According to transition-state theory on optB88-vdW//r²SCAN+rVV10 (no better than guessing on published processes), the initial uptake of MoOF4 with no inhibitor on clean copper (111) versus OH-terminated amorphous SiO2 (4.1 OH/nm²) (P_prec = 10 Pa) (remark: r2SCAN+rVV10 missed its lab check on sticking probabilities; first steps on ideal surfaces, not a film's selectivity; one patch of a glass that a learned potential made; the limits are for a further step that takes 1 s or no time; the slab has a lower form; this approach missed its lab check on selectivity; uptake on Cu(111) may be too low) has a minimum log10 ratio of the uptake rate on Cu(111) to that on SiO2 at 250 °C of -16.0, a minimum log10 ratio of the uptake rate on Cu(111) to that on SiO2 at 400 °C of -15.3, a minimum log10 ratio of the uptake rate on Cu(111) to that on SiO2 at 550 °C of -14.6, an upper limit of log10 of the uptake rate on Cu(111) over that on SiO2 at 250 °C of -4.7, an upper limit of log10 of the uptake rate on Cu(111) over that on SiO2 at 400 °C of -3.7 and an upper limit of log10 of the uptake rate on Cu(111) over that on SiO2 at 550 °C of -2.8.